compound, case, functional, remark, result
cassiterite (SnO2), "gold substitutional on tin (Au_Sn), charge +1, no free-carrier scattering, averaged over directions", PBEsol (partly with r2SCAN force constants) + T-matrix and Boltzmann transport, the same calculation in r2SCAN missed its lab check on dopants that give free carriers; the defect's scattering is probably a little low, κL at 300 K with 1 × 10¹⁷ defects/cm³ 38.4 W/m·K; lattice thermal conductivity at 300 K for a defect concentration of 1 × 10¹⁸ cm⁻³ 38.3 W/m·K; lattice thermal conductivity at 300 K for a defect concentration of 1 × 10¹⁹ cm⁻³ 37.6 W/m·K; lattice heat conductivity for 1 × 10²⁰ defects per cubic centimetre at 300 K 32.2 W/m·K; lattice thermal conductivity at 300 K for a defect concentration of 1 × 10²¹ cm⁻³ 17.5 W/m·K
monoclinic Ga2O3, "gold substitutional on gallium (Au_Ga), octahedral Ga site, charge +2, no free-carrier scattering, 1e20 defects/cm³, averaged over directions", HSE06 (partly with r2SCAN force constants) + T-matrix and Boltzmann transport, the same calculation in r2SCAN missed its lab check on dopants that give free carriers, lattice thermal conductivity at 300 K with defect scattering from the mass difference only 13.6 W/m·K